At the optB88-vdW//rev-vdW-DF2 level, adsorbed SiH4 on CoSi(100) (mixed Co/Si termination, Cl precoverage 8.5 nm⁻²) (lateral cell area: 1.17 nm²) (remark: a rough estimate, and no saddle) shows an energy for the molecule to squeeze through the adlayer, with the gas-phase molecule as zero of 0.30 eV. At the rev-vdW-DF2 level, Al(CH3)3 adsorbed on Al/Ni-terminated NiAl(110) precovered with 8.5 CO per nm² (0.94 nm² cell) (remark: a rough estimate, and no saddle) shows an energy for the molecule to squeeze through the adlayer, with the gas-phase molecule as zero of 1.17 eV. According to r2SCAN+rVV10//rev-vdW-DF2, Si2H6 adsorbed on Si-terminated C54-TiSi2(111) precovered with 4.4 CH3CH(CH3)O per nm² (1.36 nm² cell) (remark: the search may have missed a lower arrangement of the layer; a rough estimate, and no saddle) has an energy for the molecule to squeeze through the adlayer, with the gas-phase molecule as zero of 0.19 eV. According to rev-vdW-DF2, Ir(acac)(CO)2 adsorbed on Ir(111) precovered with 2.5 acac per nm² (1.61 nm² cell, acac: acetylacetonate) (remark: a rough estimate, and no saddle; the path's top lies elsewhere) has an energy for the molecule to squeeze through the adlayer, with the gas-phase molecule as zero of 0.91 eV. At the rev-vdW-DF2 level, Al(CH3)2Cl on CH3-covered, Al-terminated θ-CuAl2(001) (CH3 coverage 6.8 nm⁻²) (lateral cell area: 1.46 nm²) (remark: a rough estimate, and no saddle) shows an energy for the molecule to squeeze through the adlayer, with the gas-phase molecule as zero of 0.18 eV. At the RPBE//rev-vdW-DF2 level, H2 on Mo(110) with 12.5 preadsorbed CO per nm² (lateral cell area: 1.12 nm²) (remark: a rough estimate, and no saddle) shows an energy for the molecule to squeeze through the adlayer, with the gas-phase molecule as zero of 0.83 eV. At the r2SCAN+rVV10//rev-vdW-DF2 level, Ru(acac)2(CO)2 adsorbed on Ru(0001) precovered with 1.9 acac per nm² (1.59 nm² cell, acac: acetylacetonate) (remark: a rough estimate, and no saddle) shows an energy for the molecule to squeeze through the adlayer, with the gas-phase molecule as zero of 0.12 eV. At the rev-vdW-DF2 level, RhCl(PF3)2 on Rh(111) with 5.1 preadsorbed C2H5 per nm² (lateral cell area: 1.57 nm²) (remark: a rough estimate, and no saddle) shows an energy for the molecule to squeeze through the adlayer, with the gas-phase molecule as zero of 0.35 eV.